Relaxed structures from a DFT study of Be on Si's site next to vanadium (V, which isn't a vacancy) on Si's site in SiC (P63mc)

They can include metastable forms and reference structures, such as a clean host or a free molecule. Learned potentials proposed many of the starting structures, and made any amorphous part.

A periodic cell (BeC200Si198V, charge -2, net moment 1 μB), relaxed in r2SCAN:
400
Lattice="15.3893 0 0 -7.6947 13.3275 0 0 0 20.1545" pbc="T T T"
Si 0.002 -0.001 0.006
Si 9.233 0 0.001
Si 12.312 0 0.002
Si -1.539 2.665 0.002
Si 1.539 2.664 0.003
Si 4.617 2.664 0.002
Si 7.695 2.665 0.001
Si 10.773 2.665 0.001
Si -3.078 5.332 0.001
Si -0.001 5.331 0.001
Si 3.078 5.33 0.001
Si 6.156 5.331 0.001
Si 9.234 5.331 0.001
Si -4.616 7.999 0.005
Si -1.54 7.998 0.002
Si 1.538 7.997 0
Si 4.617 7.997 0.001
Si 7.696 7.997 0.002
Si -6.154 10.663 0.008
Si -3.079 10.663 0.007
Si -0.002 10.662 0.002
Si 3.078 10.663 0.001
Si 6.157 10.663 0.003
Si -4.616 13.326 0.008
Si -1.541 13.326 0.005
C 0.002 -0.001 1.891
C 9.234 0 1.888
C 12.313 0 1.889
C -1.538 2.665 1.889
C 1.54 2.664 1.888
C 4.617 2.665 1.887
C 7.695 2.665 1.888
C 10.773 2.665 1.889
C -3.077 5.331 1.888
C 0.001 5.33 1.887
C 3.079 5.33 1.887
C 6.156 5.331 1.888
C 9.234 5.331 1.888
C -4.616 7.999 1.892
C -1.538 7.997 1.888
C 1.54 7.996 1.886
C 4.618 7.996 1.887
C 7.695 7.996 1.887
C -6.153 10.662 1.893
C -3.077 10.662 1.892
C 0 10.661 1.888
C 3.079 10.662 1.887
C 6.157 10.662 1.888
C -4.615 13.326 1.893
C -1.54 13.326 1.892
Si 0.003 1.774 2.526
Si 3.079 1.773 2.529
Si 6.155 1.776 2.523
Si 9.234 1.776 2.522
Si 12.313 1.776 2.523
Si -1.538 4.442 2.522
Si 1.54 4.44 2.522
Si 4.618 4.44 2.522
Si 7.695 4.442 2.521
Si 10.773 4.443 2.522
Si -3.078 7.109 2.524
Si 0.001 7.108 2.52
Si 3.079 7.107 2.521
Si 6.158 7.109 2.522
Si 9.234 7.11 2.523
Si -4.614 9.778 2.541
Si -1.542 9.775 2.532
Si 1.54 9.773 2.52
Si 4.62 9.774 2.522
Si 7.698 9.774 2.529
Si -6.152 12.437 2.539
Si -3.08 12.435 2.541
Si -0.001 12.438 2.524
Si 3.079 12.439 2.522
Si 6.159 12.438 2.526
C 0.002 1.775 4.417
C 3.08 1.775 4.412
C 6.157 1.778 4.412
C 9.235 1.776 4.415
C 12.313 1.776 4.416
C -1.537 4.441 4.415
C 1.541 4.441 4.413
C 4.619 4.442 4.414
C 7.696 4.442 4.414
C 10.774 4.442 4.415
C -3.076 7.107 4.414
C 0.005 7.105 4.41
C 3.08 7.107 4.413
C 6.157 7.107 4.414
C 9.233 7.107 4.412
C -4.613 9.776 4.428
C -1.538 9.773 4.418
C 1.544 9.771 4.41
C 4.619 9.773 4.413
C 7.697 9.773 4.412
C -6.152 12.437 4.422
C -3.078 12.434 4.428
C 0.002 12.438 4.414
C 3.08 12.438 4.415
C 6.158 12.438 4.417
Si -1.534 2.663 5.042
Si 1.546 2.66 5.045
Si 4.614 2.661 5.045
Si 7.693 2.664 5.04
Si 10.774 2.665 5.04
Si -3.076 5.333 5.041
Si 0.004 5.329 5.039
Si 3.08 5.329 5.039
Si 6.156 5.331 5.04
Si 9.234 5.333 5.04
Si -4.618 8.002 5.043
Si -1.535 7.998 5.04
Si 1.541 7.995 5.038
Si 4.62 7.996 5.039
Si 7.697 8.002 5.045
Si 0.001 10.658 5.04
Si 3.081 10.659 5.039
Si 6.164 10.659 5.045
Si -1.545 13.326 5.043
Si 1.538 13.325 5.041
Si 4.621 13.325 5.042
Si -6.148 10.665 5.093
Si -3.082 10.664 5.109
Si -7.684 13.321 5.05
Si -4.616 13.319 5.093
C 3.081 0.01 6.934
C 6.159 0.007 6.918
C 9.236 0 6.928
C 12.314 0 6.929
C -1.538 2.664 6.929
C 1.537 2.666 6.93
C 4.624 2.667 6.93
C 7.697 2.667 6.926
C 10.774 2.665 6.928
C -3.077 5.329 6.928
C 0.004 5.326 6.926
C 3.08 5.33 6.927
C 6.158 5.33 6.928
C 9.234 5.328 6.926
C -1.527 7.979 6.918
C 1.543 7.994 6.926
C 4.619 7.995 6.927
C 7.696 7.99 6.93
C 10.768 7.99 6.918
C 0.021 10.66 6.918
C 3.084 10.661 6.926
C 6.154 10.664 6.93
C 9.226 10.655 6.934
C -7.691 13.325 6.932
C -3.051 10.647 6.972
Si 4.587 0.861 7.547
Si -3.077 8.885 7.539
Si 9.242 8.924 7.547
Be -4.623 11.554 7.528
Si -1.539 11.55 7.539
Si 1.574 0.862 7.55
Si 7.688 0.887 7.556
Si 10.775 0.886 7.557
Si 13.863 0.881 7.557
Si 0.007 3.549 7.556
Si 3.08 3.546 7.554
Si 6.153 3.551 7.556
Si 9.233 3.554 7.556
Si 12.314 3.553 7.557
Si -1.533 6.217 7.556
Si 1.541 6.217 7.555
Si 4.619 6.218 7.555
Si 7.696 6.223 7.556
Si 10.771 6.226 7.556
Si -0.002 8.886 7.551
Si 3.081 8.885 7.555
Si 6.164 8.888 7.554
Si 1.544 11.547 7.556
Si 4.625 11.547 7.556
Si 7.735 11.534 7.55
C -3.08 8.762 9.408
C -1.433 11.614 9.408
C 1.531 0.906 9.455
C 4.619 0.894 9.453
C 7.705 0.907 9.453
C 10.775 0.889 9.453
C 13.85 0.889 9.454
C 0 3.553 9.454
C 3.078 3.556 9.454
C 6.157 3.557 9.454
C 9.235 3.553 9.453
C 12.312 3.551 9.453
C -1.527 6.201 9.453
C 1.541 6.219 9.453
C 4.617 6.219 9.453
C 7.693 6.217 9.454
C 10.762 6.201 9.453
C 0 8.885 9.45
C 3.08 8.884 9.453
C 6.154 8.884 9.454
C 9.231 8.88 9.453
C 1.561 11.55 9.453
C 7.676 11.549 9.455
C -4.716 11.608 9.492
C 4.618 11.551 9.454
V -3.141 10.699 9.867
Si 3.07 0.008 10.072
Si 6.162 0.009 10.067
Si 9.234 0.001 10.07
Si 12.314 -0.001 10.072
Si -1.537 2.663 10.072
Si 1.538 2.665 10.073
Si 4.617 2.661 10.07
Si 7.697 2.67 10.074
Si 10.773 2.665 10.073
Si -3.078 5.33 10.07
Si 0.003 5.325 10.074
Si 3.078 5.329 10.073
Si 6.156 5.331 10.073
Si 9.23 5.327 10.074
Si -1.543 7.985 10.07
Si 1.536 7.998 10.071
Si 4.619 7.997 10.073
Si 7.699 7.999 10.07
Si 10.768 7.987 10.067
Si 0.008 10.671 10.07
Si 3.085 10.663 10.074
Si 6.156 10.663 10.073
Si 9.223 10.665 10.072
Si -7.689 13.324 10.068
C -0.002 0.001 11.966
C 3.073 0.016 11.975
C 6.156 0.005 11.963
C 9.233 0.001 11.964
C 12.311 0 11.966
C -1.539 2.666 11.966
C 1.538 2.671 11.969
C 4.616 2.669 11.967
C 7.694 2.668 11.967
C 10.772 2.666 11.966
C -3.079 5.331 11.964
C 0 5.333 11.967
C 3.077 5.333 11.966
C 6.154 5.332 11.967
C 9.231 5.33 11.967
C -1.54 7.996 11.963
C 1.537 7.997 11.965
C 4.615 7.997 11.966
C 7.691 7.996 11.967
C 10.769 7.994 11.963
C -3.093 10.671 11.969
C 0 10.663 11.963
C 3.077 10.661 11.967
C 6.15 10.66 11.969
C 9.217 10.658 11.975
Si 0.001 1.776 12.592
Si 3.076 1.779 12.598
Si 6.153 1.776 12.592
Si 9.231 1.777 12.592
Si 12.311 1.777 12.593
Si -1.54 4.444 12.592
Si 1.537 4.444 12.595
Si 4.616 4.442 12.594
Si 7.693 4.443 12.595
Si 10.771 4.444 12.592
Si -3.081 7.113 12.588
Si -0.005 7.112 12.592
Si 3.075 7.109 12.593
Si 6.155 7.109 12.594
Si 9.233 7.111 12.592
Si -4.612 9.783 12.575
Si -1.563 9.787 12.566
Si 1.533 9.776 12.592
Si 4.615 9.774 12.595
Si 7.693 9.774 12.598
Si -6.153 12.438 12.59
Si -3.084 12.43 12.575
Si -0.006 12.439 12.588
Si 3.076 12.439 12.592
Si 6.157 12.438 12.592
C -0.001 1.778 14.493
C 3.076 1.783 14.497
C 6.154 1.78 14.493
C 9.232 1.778 14.492
C 12.31 1.778 14.492
C -1.54 4.444 14.492
C 1.537 4.445 14.494
C 4.615 4.445 14.493
C 7.693 4.443 14.494
C 10.771 4.443 14.492
C -3.08 7.109 14.49
C -0.002 7.109 14.491
C 3.076 7.109 14.492
C 6.153 7.108 14.493
C 9.231 7.108 14.493
C -4.625 9.772 14.491
C -1.541 9.775 14.483
C 1.537 9.774 14.491
C 4.614 9.774 14.494
C 7.688 9.772 14.497
C -6.157 12.44 14.494
C -3.081 12.446 14.491
C -0.002 12.441 14.49
C 3.076 12.44 14.492
C 6.154 12.439 14.493
Si 0.001 -0.001 15.113
Si 3.078 0.001 15.111
Si 6.15 0 15.11
Si 9.23 0 15.112
Si 12.311 0 15.113
Si -1.539 2.666 15.113
Si 1.538 2.667 15.115
Si 4.615 2.667 15.115
Si 7.692 2.666 15.113
Si 10.771 2.666 15.113
Si -3.079 5.334 15.112
Si -0.002 5.334 15.113
Si 3.076 5.332 15.114
Si 6.154 5.332 15.114
Si 9.232 5.333 15.113
Si -4.62 8.001 15.11
Si -1.542 8.003 15.107
Si 1.536 7.998 15.112
Si 4.615 7.997 15.114
Si 7.693 7.997 15.115
Si -3.083 10.665 15.101
Si -0.007 10.662 15.107
Si 3.075 10.662 15.113
Si 6.154 10.662 15.115
Si 9.233 10.661 15.111
C -0.001 0.001 17.006
C 3.076 0.001 17.006
C 6.155 0.001 17.004
C 9.232 0.001 17.004
C 12.31 0.001 17.004
C -1.54 2.666 17.004
C 1.537 2.667 17.006
C 4.616 2.666 17.006
C 7.694 2.666 17.005
C 10.772 2.666 17.004
C -3.079 5.332 17.004
C -0.002 5.332 17.004
C 3.077 5.332 17.005
C 6.155 5.331 17.005
C 9.233 5.331 17.005
C -4.618 7.997 17.004
C -1.541 7.998 17.002
C 1.538 7.997 17.004
C 4.616 7.997 17.005
C 7.694 7.996 17.006
C -6.158 10.663 17.006
C -3.08 10.663 17
C -0.002 10.663 17.002
C 3.076 10.663 17.004
C 6.154 10.663 17.006
Si 1.539 0.888 17.637
Si 4.615 0.888 17.636
Si 7.692 0.888 17.635
Si 10.771 0.889 17.635
Si 13.85 0.889 17.636
Si -0.001 3.555 17.636
Si 3.077 3.554 17.636
Si 6.155 3.554 17.636
Si 9.233 3.554 17.635
Si 12.311 3.555 17.635
Si -1.54 6.222 17.634
Si 1.538 6.22 17.634
Si 4.616 6.22 17.635
Si 7.694 6.22 17.636
Si 10.772 6.222 17.635
Si -3.079 8.888 17.634
Si -0.003 8.887 17.633
Si 3.077 8.886 17.634
Si 6.155 8.886 17.636
Si 9.234 8.887 17.636
Si -4.617 11.551 17.635
Si -1.542 11.551 17.634
Si 1.536 11.551 17.634
Si 4.616 11.551 17.636
Si 7.695 11.551 17.637
C 1.539 0.888 19.533
C 4.616 0.888 19.532
C 7.694 0.888 19.531
C 10.772 0.889 19.53
C 13.851 0.888 19.532
C 0 3.554 19.531
C 3.078 3.554 19.531
C 6.156 3.554 19.531
C 9.234 3.554 19.53
C 12.311 3.554 19.53
C -1.539 6.22 19.53
C 1.539 6.219 19.53
C 4.617 6.22 19.53
C 7.695 6.219 19.531
C 10.773 6.22 19.531
C -3.078 8.886 19.531
C 0 8.885 19.529
C 3.078 8.885 19.53
C 6.156 8.885 19.531
C 9.234 8.886 19.532
C -4.617 11.55 19.532
C -1.54 11.55 19.531
C 1.538 11.551 19.53
C 4.617 11.551 19.531
C 7.695 11.551 19.533
